r2SCAN + Kubo-Greenwood on PBEsol geometries predicts that a random distribution of interstitial hydrogen in Mo (Im-3m, cubic) (N_defects/N_sites = 6.0/100, static ions, directional average) (remark: not checked against measurements) has a residual resistivity of 4.9 μΩ cm and a residual resistivity per defect concentration of 0.82 μΩ cm per % of sites. LDA on r2SCAN+rVV10 geometries gives a Pbcn Hf0.5Zr0.5O2 (011) slab in vacuum (3 cation layers) (indices in the a, b, c = 4.9, 5.7, 5.2 Å setting, Hf/Zr alternating plane by plane, adsorbate-free) (remark: not checked against measurements) an energy of the crystal that it was cut from relative to the bulk monoclinic (P21/c) phase of 194.4 meV per cation. CCSD(T)//PBE0-D3(BJ) gives the gas-phase reaction SnH2(thf) → SnH2 + THF (thf: tetrahydrofuran) (remark: not checked against measurements) a bond dissociation enthalpy at 298 K of 70.5 kJ/mol. HSE06 predicts that low-density amorphous InGaZnO4 (mass density 5.53 g/cm³) containing an O_i defect (local structure when q = 0: peroxide unit, one O bound to Ga/Zn at 1.87/1.95 Å, the other to Zn/Zn at 1.96/2.19 Å) (remark: a learned potential made the glass; not checked against measurements, and a related check on crystals missed; a single hole may be bound too weakly; one site in one model) has a transition level below conduction band (-1/-2) of 0.93 eV and a transition level above valence band (-1/-2) of 1.68 eV. PBEsol + non-self-consistent spin-orbit coupling on rescaled r2SCAN geometries predicts that an unsupported 2.16-nm-thick nanosheet with (0001) faces, made of TaN (P-6m2, hexagonal) (15 atomic layers, symmetric Ta termination) (remark: functionals differ widely on its moments) has a density of states at the Fermi level of 0.213 states/(eV atom). r2SCAN on HSE06 geometries predicts that an O vacancy defect complexed with Ti at the Hf position (Vac_{O}–Ti_{Hf}) in monoclinic HfO2 (charge +1, spin 1/2, on the O site with 3 Hf at a mean 2.08 Å, about C1 symmetry, nucleus: Ti with 6 O at 1.96 to 2.28 Å, part of the defect and with the most spin) has a net spin on the atom (in its Voronoi cell) of 0.817 electrons. RPBE//r2SCAN+rVV10 gives the reaction 1/2 Cl2(g) → Cl(surface) on initially bare TiN(100), after adsorbing 1.4 Cl per nm² (0.71 nm² cell) (remark: not checked against measurements) a mean reaction energy (from zero up to this coverage) of -2.27 eV. ωB97M-V//ωB97X-D3(BJ) gives gaseous [NbF5]2 (name: niobium pentafluoride dimer) a change in the cation's energy on relaxing from the neutral's geometry of -2.08 eV and a change in the anion's energy on relaxing from the neutral's geometry of -0.92 eV. r2SCAN-D4//ωB97X-D3(BJ) gives gaseous W(iPr)F5 (name: pentafluoro(isopropyl)tungsten) (remark: not checked against measurements; DFT may falsely share the charge between the ion's pieces) an adiabatic ionization energy (the cation is in loosely held pieces) of 8.94 eV. HSE06 gives monoclinic Hf0.5Zr0.5O2, space group P21/c, doped with antimony (18.8% of cation sites) and containing 4.69% compensating oxygen vacancies (zero stress, one Hf13Zr13Sb6O61 special quasirandom structure (SQS)) a mean static permittivity (at fixed strain) of 21.6, a lowest principal static permittivity (at fixed strain) of 18.4, a middle principal static permittivity (at fixed strain) of 21.5 and a highest principal static permittivity (at fixed strain) of 25.1. ωB97M-V/SMD//B3LYP-D4 gives the aqueous cleavage of the Si-H bond of Si(SiH3)(NH2)(OH)-H (a cluster model of silicon with nitrogen) by HF2⁻ (3 added explicit waters, c(etchant) = 1 mol/L, associative path instead of the lowest path located) (remark: this method missed its lab check) a Gibbs energy barrier at 25 °C (largest rise from the reactants or any minimum reached first) of 78.6 kJ/mol. transition-state theory on optB88-vdW//r2SCAN+rVV10 (no better than guessing on published processes) predicts that the initial uptake of MoO2Cl2 after the inhibitor (dimethylamino)trimethylsilane (100 Pa; a layer with a one-molecule gap in each cell wherever it stays) on bare TiN(100) versus amorphous HfO2 with 6.7 OH per nm² (precursor gas at 10 Pa) (remark: r2SCAN+rVV10 missed its lab check on sticking probabilities; first steps on ideal surfaces, not a film's selectivity; one patch of a glass that a learned potential made; this approach missed its lab check on selectivity) has a log10 of the uptake rate on TiN(100) over that on HfO2 (250 °C) of 0.0. r2SCAN ΔSCF on r2SCAN+rVV10 geometries predicts that a surface Al atom (bonded to 6 Al, and to Cl of the adsorbate; 0.4 Å above the adsorbate-free surface's top heavy atom) beside adsorbed atomic Cl on clean Al(111) surface (at a coverage of 0.91/nm²) (remark: its lab check passed, but had no case like this) has a core-level Al 2p3/2 binding energy (from the Fermi level, calibrated to one measured line) of 73.02 eV, a core-level Al 2p3/2 binding-energy shift (relative to the substrate's own line) of 0.37 eV, an initial-state part of the Al 2p3/2 shift (relative to the substrate's own line) of 0.30 eV and a final-state (screening) part of the Al 2p3/2 shift (relative to the substrate's own line) of 0.07 eV. RPBE//rev-vdW-DF2 predicts that Si2H6_ad → 2 SiH3_ad on Cu(111) (remark: not checked against measurements; an adsorbate has partly split) has a reaction energy (each species adsorbed separately) of -0.24 eV. r2SCAN+rVV10 gives the reaction O-H* + AlMe3 → O-AlMe2* + CH4 (AlMe3 = trimethylaluminium) on amorphous SiO2 with 4.1 OH per nm² (1.45 nm² cell) (remark: one patch of a glass that a learned potential made; the slab has a lower form) a Bader charge of the reacting H atom at the transition state of 0.50 e, a Bader charge of the reacting Al atom at the transition state of 2.42 e and a Bader charge of the reacting C atom at the transition state of -0.68 e. r2SCAN predicts that Al at the Co position (Al_{Co}) in CoSi (P213, cubic) (remark: not checked against measurements; may not be converged with the cell's size) has a formation energy relative to that of Al's most stable site (extreme Co-rich limit, where a native defect costs no energy) of 3.68 eV, a formation energy relative to that of Al's most stable site (extreme Si-rich limit, where a native defect costs no energy) of 0.33 eV and a formation energy relative to that of Al's most stable site (chemical potentials midway between their two extremes) of 2.01 eV. r2SCAN with semicore states predicts that an O atom (bonded to 1 In and 2 Ga at 1.86 to 2.20 Å) in amorphous In-Ga-Zn oxide (In:Ga:Zn = 2:2:1) (defect-free, quenched sample 2) (remark: such values missed their lab check; a learned potential made the glass; the sign means little, as η is near 1) has a quadrupole coupling C_Q of ¹⁷O of -2.39 MHz. scalar-relativistic r2SCAN gives a single gas-phase pair of neutral K and Ag atoms (lowest-lying electronic state obtained) a highest occupied orbital energy (0.6 Å apart) of -2.82 eV, a highest occupied orbital energy (0.7 Å apart) of -3.62 eV, a highest occupied orbital energy (0.8 Å apart) of -3.74 eV, a highest occupied orbital energy (0.9 Å apart) of -3.87 eV, a highest occupied orbital energy (1 Å apart) of -3.83 eV and a highest occupied orbital energy (1.1 Å apart) of -3.69 eV. r2SCAN predicts that the Cu interstitial (Cu_{i}) in alpha-quartz GeO2 (P3121, trigonal) (lowest-energy structure on the migration pathway) (remark: not checked against measurements) has a relaxation volume (charge +1, Fermi level at the valence band top) of 9.3 Å³ and a relaxation volume (charge +1, Fermi level at the conduction band bottom) of 16.0 Å³. transition-state theory on r2SCAN+rVV10 predicts that an isolated Mo atom adsorbed on the basal plane of single-layer 1T-HfS2 (remark: this method missed its lab check on barriers; assumes that the spin changes freely along the path) has a rate per path of hopping in the easiest direction (25 °C) of 1.7e-11 s⁻¹, a rate per path of hopping in the easiest direction (100 °C) of 9.5e-07 s⁻¹, a rate per path of hopping in the easiest direction (250 °C) of 0.24 s⁻¹ and a rate per path of hopping in the easiest direction (400 °C) of 240 s⁻¹. r2SCAN + transition-state theory with a kT/h prefactor gives host Si-O bond close to the interface of an amorphous ZrO2 film on amorphous SiO2 (1.4 Å into the amorphous SiO2 from interface 1, total charge 0, reaction: Si-O + H2 → Si-H + H-O) (remark: one path at one site in one model; the products have a lower arrangement; not checked against measurements) a log10 of the zero-point-corrected reverse rate per second (at 125 °C) of 1.9 and a log10 of the zero-point-corrected reverse rate per second (at 400 °C) of 6.6. harmonic transition-state theory on optB88-vdW//rev-vdW-DF2 gives the reaction Ni(tmeda)Cl2* → Ni(CH3N(CH2)CH2CH2N(CH3)CH3)Cl2* + H* on Al/Ni-terminated NiAl(110) precovered with 6.1 Cl per nm² (1.64 nm² cell, tmeda: tetramethylethylenediamine) (remark: the same calculation in rev-vdW-DF2 missed its lab check on clean surfaces' barriers; the search may have missed a lower arrangement of the layer; the barrier may be too low, as DFT didn't follow the whole path; any barrier to entering the layer is left out; may be too fast, as any rise to the separated fragments isn't counted) a log10 of the reaction probability per collision from the gas (300 °C, if the layer doesn't block it) of 0.0. r2SCAN gives an O atom (bonded to 2 In and 1 Ga at 1.88 to 2.07 Å) in amorphous In-Ga-Zn-O (In:Ga:Zn = 1:1:2) (pristine structure from quench run 3) (remark: such values missed their lab check; a learned potential made the glass) a quadrupole coupling C_Q of ¹⁷O of 4.21 MHz and a field-gradient asymmetry η of 0.49. r2SCAN predicts that Al at the coincidence interface of Cu(111) with Ta-terminated WC-type TaN(0001) (substituting for Cu 1.1 Å from the interface plane, one solute atom per 0.66 nm², matched at 4:3 surface cells, rotated by 30°, TaN strained by -0.6% and -0.6%) (remark: not checked against measurements; an idealized interface, with no sites tried inside the TaN) has a segregation energy from a substitutional site in bulk Cu (negative if bound) of -0.18 eV. PBE0-D3(BJ)/SMD//B3LYP-D4 predicts that the aqueous cleavage of the Ge-O bond of Ge(OH)3-OSiH3 (a cluster model of SiGe's oxide) by H2O2 (keeping its O-O bond) (3 further explicit waters, etchant at 1 mol/L, an alternative to the lowest path found, associative path) (remark: this method missed its lab check) has a Gibbs energy barrier at 25 °C (largest rise from the reactants or any minimum reached first) of 69.5 kJ/mol. r2SCAN gives an O atom (bonded to 1 In and 3 Zn; 3.57 Å from the defect) at an O vacancy holding two H (charge 0; as two H on metals; the missing O was bonded to 1 In and 3 Zn; nearest metals Zn at 2.0 Å, Zn at 2.1 Å, In at 2.4 Å, Zn at 2.6 Å and Zn at 2.6 Å) in amorphous indium zinc oxide with an atomic In:Zn ratio of 1:5 (remark: such values missed their lab check; a learned potential made the glass) a quadrupole coupling C_Q of ¹⁷O of -2.80 MHz and a field-gradient asymmetry η of 0.40. rev-vdW-DF2 predicts that CH2NH2 adsorbed on Co/Si-terminated CoSi2(110) has a shortest bond from adsorbate C to surface Si of 1.94 Å, a shortest bond from adsorbate N to surface Si of 1.98 Å, a C-H bond length within the adsorbate of 1.10 Å, a C-N bond length within the adsorbate of 1.49 Å and a longest N-H bond length within the adsorbate of 1.04 Å. DD-r2SCAN gives the N self-interstitial complexed with Ge at the Al position (N_{i}–Ge_{Al}) in AlN (lowest-energy configuration for each charge state) (remark: not checked against measurements) a relaxation volume (charge -2, Fermi level at the valence band top) of 14.0 Å³, a relaxation volume (charge -2, Fermi level at the conduction band bottom) of 0.0 Å³, a slope of the formation energy with tensile biaxial strain in the (001) plane (charge -2, Fermi level at the valence band top) of -399 meV/%, a slope of the formation energy with tensile strain under uniaxial stress along [100] (charge -2, Fermi level at the valence band top, minimum over orientations) of -176 meV/% and a slope of the formation energy with tensile strain under uniaxial stress along [100] (charge -2, Fermi level at the valence band top, maximum over orientations) of -74 meV/%. B2GP-PLYP-D3(BJ)//ωB97X-D3(BJ) predicts that the process e⁻ + SeH(CF3) → SeH + CF3⁻ (dissociative attachment, gas phase) (remark: not checked against measurements) has a thermochemical threshold energy at 0 K of 0.96 eV. PBEsol (partly with r2SCAN force constants) + T-matrix and Boltzmann transport gives W at the B position (W_{B}) in zinc-blende BP (defect charge -1, carrier-phonon scattering not included) (remark: the same calculation in r2SCAN missed its lab check on dopants that give free carriers; rough, as it's largely extrapolated to long waves; from a small supercell, whose images affect the defect strongly) a lattice thermal conductivity at 300 K (1e21 defects/cm³) of 27.7 W/(m K). ωB97M-V/SMD//B3LYP-D4 predicts that aqueous Ge–H oxidation of germanium, modeled as a GeH2(GeH3)-H cluster, with peracetic acid as the oxidant (extra explicit H2O: 3, etchant: 1 mol/L, mechanism: one-step oxidation) (remark: this method missed its lab check) has a Gibbs energy of the reactant complex relative to the separated reactants (25 °C) of 22.4 kJ/mol and a Gibbs energy of the product complex relative to the separated reactants (25 °C) of -339.5 kJ/mol. HSE06 predicts that a substitutional Zn atom complexed with a substitutional N atom (Zn_{Si}–N_{Si}) in Si (0 charge state, S = 1/2, symmetry close to Cs) has a net spin on all the N atoms of 0.01 electrons, a net spin on all the Si atoms of 0.87 electrons and a net spin on all the Zn atoms of 0.12 electrons.